Calculated properties

## CaPt$_{2}$In(10$\bar{1}$0) slab (P6$_{3}$/mmc, #194), film thickness 7.9 Å
rev-vdW-DF2 results
remark: doubtful
density of states within about 0.2 eV of the Fermi energy: 0.467 states/eV per atom